Task: estimate the PBEsol result for orthorhombic Au3CuSn4 (Pmma, no. 51) (+2% uniaxial strain along [001]).
Answer: atomic volume 21.6 Å³/atom